| Compound | Symmetry | Theory | Remark | Formation energy [eV/atom] | measured |
|---|---|---|---|---|---|
| Be4CdSSe4 | Imm2 | r2SCAN | - | -0.90 | - |
| Zn₅S₃SeTe | R3m, No. 160 | r2SCAN | - | -0.83 | - |
| HfPd₅Zn | P4/mmm, No. 123 | SG4 | - | -0.58 | - |
| Al2GeTe | I-42d | optPBE-vdW | - | -0.27 | - |
| YPdP | F4̄3m, No. 216 | r2SCAN | - | -1.17 | - |
| MgTa₂Se₆ | Imm2, No. 44 | MACE-MPA-0 (machine-learned potential) | - | -0.59 | - |
| Ge₄Sn₃C | Pm, No. 6 | PBEsol | - | 0.34 | - |
| PdCuAsO | P4/nmm | LDA | - | -0.38 | - |
| ordered HgS₀.₈Se₀.₂ | R3m, No. 160 | optB88-vdW | doubtful: it includes the strain energy of another functional's geometry | -0.16 | - |
| Pd5AuIn2 | I4/mmm | PET-OMAD-S (machine-learned potential) | - | -0.46 | - |
| Ga2Al2P3Bi | P3m1 | r2SCAN | - | -0.39 | - |
| MgLaCuGa2 | I-4m2 | HSE06 | doubtful: it includes the strain energy of another functional's geometry | -0.47 | - |
| Cu2Hg2Sc2TeS5 | P1 | PET-OMAD-S (machine-learned potential) | - | -0.77 | - |
| NaCl-type tin antimonide | - | SevenNet-0 (machine-learned potential) | - | -0.01 | - |
| GST124 | R3m, No. 160 | r2SCAN+rVV10 | - | -0.09 | GeSb2Te4 (phase not stated): formation enthalpy -92 kJ/mol |
| Ta₂Ti₂C₃ | R3m, No. 160 | r2SCAN | - | -0.79 | - |
| ordered In₀.₅Ga₀.₅Te | R3m, No. 160 | HSE06+D3(BJ) | - | -0.37 | - |
| Al₂STe₂ | Imm2, No. 44 | PBEsol | - | -0.57 | - |
| MgHg2Cd3S3Te3 | P31m | HSE06 | - | -0.61 | - |
| Nb₂Zn | I4/mcm, No. 140 | AM05 | doubtful: it includes the strain energy of another functional's geometry | 0.02 | - |
| ScLaPt₂Al₂ | P3̄m1, No. 164 | LDA | - | -1.06 | - |
| Ba2ScO3Cl | P4/nmm | BEEF-vdW | - | -3.15 | - |
| LaSc2Al3N6 | P3m1 | PBEsol | - | -1.40 | - |
| MoRuIrO₆ | P3m1, No. 156 | LDA | doubtful: it includes the strain energy of another functional's geometry | -1.44 | - |